First-principles data

CoFeO5P (001) surface [Pnma, no. 62], top layer 2 O, then Fe, from the bulk band edges | DFT-HSE06 | EA: 3.99 eV